* SiBrI⁺ formation from gas-phase SiFBrI (e⁻ + SiFBrI → SiBrI⁺ + F + 2e⁻): r²SCAN-D4//ωB97X-D3(BJ) (remark: not checked against measurements) thermodynamic threshold (T = 0 K) 13.60 eV
* gas-phase ion-pair formation e⁻ + ZrCp(NH2)2 → ZrCp(NH2)⁺ + NH2⁻ + e⁻: r²SCAN-D4//ωB97X-D3(BJ) (remark: not checked against measurements) thermodynamic threshold (T = 0 K) 9.43 eV
* gas-phase dissociative ionization e⁻ + Mo(NtBu)(NMe2)2 → Mo(NtBu)(NMe2)⁺ + NMe2 + 2 e⁻: r²SCAN-D4//ωB97X-D3(BJ) (remark: not checked against measurements; a ground state's spin is unsure) thermodynamic threshold (T = 0 K) 9.00 eV
* gas-phase ion-pair formation e⁻ + iPr-amd → (CH3)2CHNC(CH3)NC(CH3)2⁺ + H⁻ + e⁻, parent molecule: the neutral radical of the N,N'-diisopropylacetamidinato ligand: r²SCAN-D4//ωB97X-D3(BJ) (remark: not checked against measurements) thermodynamic threshold (T = 0 K) 8.23 eV